Calculated properties

1. RuNbSb half-Heusler: r2SCAN+rVV10 magnetic moment per atom 0.00 μ_B/atom